amorphous In-Ga-Zn oxide (In:Ga:Zn = 5:1:6), Zn atom (neighbours O at 1.94, 2.00 and 2.01 Å; H at 1.66 Å; nearest metal Zn at 2.95 Å; 1.66 Å from the defect) at interstitial H (charge -1; as H on metal; nearest metals Zn at 1.7 Å, Zn at 1.8 Å, Zn at 2.9 Å, Zn at 2.9 Å and In at 3.1 Å)
functional: LAK ΔSCF on r2SCAN geometries
remark: not checked against measurements; a learned potential made the glass; usually not the lowest form at this charge; without the cell's charged background, about 0.2 eV higher per unit of positive charge
core-level Zn 2p binding-energy shift (relative to its element's mean in the defect-free film): -0.04 eV

amorphous InGaZnO4 with 6.9 OH per nm², O atom (in C4H13N2OSn; bonded to H and Sn; donating an H bond to O) of the adsorbed product of the step O-Sn(NMe2)3* + H2O → O-Sn(NMe2)2(OH)* + HNMe2 (earlier: Sn(NMe2)4 binds at O-H and loses NMe2 as HNMe2), coverage 0.86 per nm²
functional: r2SCAN+rVV10
remark: one small patch, and a learned potential made the glass; the surface is metastable, as it has a lower form; the product may have lower forms
bond length O-H: 0.96 Å
bond length O-Sn: 2.01 Å
hydrogen-bond length from H to its acceptor (donated to O): 2.29 Å
height above the adsorbate-free surface's top heavy atom: 0.7 Å

amorphous In-Ga oxide (In:Ga = 1:2), In atom (bonded to 6 O; 2.45 Å from the defect) at an O vacancy holding two H (charge +2; as one H on metal and a hydroxyl; the missing O was bonded to 2 In and 1 Ga; nearest metals Ga at 1.9 Å, In at 2.7 Å, Ga at 3.0 Å, Ga at 3.2 Å and In at 3.4 Å)
functional: LAK on r2SCAN geometries
remark: such values missed their lab check, which had only other elements; a learned potential made the glass
quadrupole coupling C_Q of ¹¹⁵In: -131 MHz

Ru(C6H6)(chd) adsorbed on Ru(10-15) precovered with 5.9 CO per nm², 1.69 nm² cell, chd: 1,3-cyclohexadiene
functional: r2SCAN+rVV10//rev-vdW-DF2
remark: the same calculation in rev-vdW-DF2 missed its lab check on clean surfaces; an adsorbate's ring lies on the surface, and has nearly left its metal
adsorption energy (negative if bound): -4.60 eV

γ-InSe:Si (R3m) with 2% of In replaced by Si (3.4 × 10^20 cm^-3), bulk layered crystal, periodic array of neutral dopants, site beside 3 Se and 1 In (in its layer's lower half, along z), at the undoped r2SCAN+rVV10 lattice, site symmetry 3m
functional: r2SCAN+rVV10
remark: not checked against measurements; another form is close in energy, and other methods may prefer it
mean nearest-neighbor distance of Si: 2.419 Å
shortest nearest-neighbor distance of Si: 2.340 Å
longest nearest-neighbor distance of Si: 2.657 Å
displacement of Si from the lattice site: 0.03 Å
mean nearest-neighbor distance of the replaced atom in the undoped host: 2.680 Å

α-Al₂O₃, Niᵢ center, charge +3, spin 1/2, about Ci symmetry, nucleus: Al with 6 O at 1.82 to 2.06 Å, 3.72 Å from the atom with the most spin, mean of 2 alike
functional: PBEsol on HSE06 geometries
remark: the isotropic part lacks core polarization
isotropic ²⁷Al hyperfine coupling a: 4.64 MHz
axial ²⁷Al hyperfine coupling b (A∥ = a + 2b): 1.08 MHz

bare (101̄0)-oriented β-Si₃N₄ surface, surface N atom (bonded to 3 Si; 2.0 Å below the adsorbate-free surface's top heavy atom; N-Si 1.75 to 1.77 Å) beside intact adsorbed Hf(NMe2)4, adsorbed at an areal density of 0.76/nm²
functional: r2SCAN on r2SCAN+rVV10 geometries
remark: at best metastable, as a reacted form is lower; a bond of the surface opens
Bader charge of N (ground state): -2.31 e
Bader charge of N (with the core hole, counting its charge): -1.74 e

pristine Cu(100), surface Cu atom (bonded to H and 8 Cu; level with the adsorbate-free surface's top heavy atom) beside reacted SiH3(NiPr2) (split into C6H16NSi (on Cu) and H (on Cu)), adsorbed at an areal density of 0.99/nm²
functional: r2SCAN ΔSCF on r2SCAN+rVV10 geometries
remark: its lab check passed, but had no case like this; other products may be lower
core-level Cu 2p3/2 binding energy (from the Fermi level, calibrated to one measured line): 932.67 eV
core-level Cu 2p3/2 binding-energy shift (relative to the substrate's own line): -0.13 eV
initial-state part of the Cu 2p3/2 shift (relative to the substrate's own line): -0.19 eV
final-state (screening) part of the Cu 2p3/2 shift (relative to the substrate's own line): 0.06 eV

bare Mo(110) surface, loss peak (mostly the C-H stretch of CH3 bonded to N; the lower in wavenumber of 2 such) in the infrared difference spectrum (after less before, reacting groups only, field normal to the surface, 20 cm-1 line width) of the step NMe2* + H* → HNMe2 (earlier: HNMe2 dissociates at a bond to H), lateral cell size 1.1 nm²
functional: r2SCAN+rVV10
remark: such values missed their lab check in r2SCAN+rVV10; the product may have lower forms
harmonic wavenumber: 2871 cm-1

wurtzite GaN (space group P63mc), As on N's site next to Ca on Ga's site, charge 0, spin 1/2, about C3v symmetry, nucleus: N with 4 Ga at 1.94 to 1.97 Å, 3.18 Å from the atom with the most spin, mean of 3 alike
functional: HSE06 hybrid DFT
net p spin on the atom (in its PAW sphere): 0.041 electrons

amorphous Ga-Zn oxide (Ga:Zn = 1:5), O atom (neighbours Ga at 1.79 Å (which has 4 O), Zn at 1.92 Å (4 O), Zn at 1.93 Å (4 O)), defect-free, quenched sample 2, 1 eV broadening, energy scale calibrated to ZnO's measured peak
functional: LAK with a full core hole on r2SCAN geometries
remark: such values missed their lab check; a learned potential made the glass
onset of the O K-edge absorption (where the cross-section reaches 0.25 Mb): 531.97 eV
centroid of the O K-edge absorption (over 528 to 548 eV): 538.62 eV
peak energy of the O K-edge absorption (1st of 2 peaks): 536.3 eV
peak energy of the O K-edge absorption (2nd of 2 peaks): 543.9 eV

perovskite CaTiO₃ with 6 Ca replaced by Ba and 6 Ti by Zr in a supercell of 8 formula units, space group P1, single quasi-random configuration, relaxed stress-free cell, referred to pseudocubic axes a ≤ b ≤ c
functional: PBEsol on r2SCAN+rVV10 geometries
remark: not checked against measurements
mean Born effective charge of Zr along a: 6.14 e
mean Born effective charge of Zr along b: 6.18 e
mean Born effective charge of Zr along c: 5.99 e
mean Born effective charge of Ti along a: 6.01 e
mean Born effective charge of Ti along b: 5.91 e
mean Born effective charge of Ti along c: 5.06 e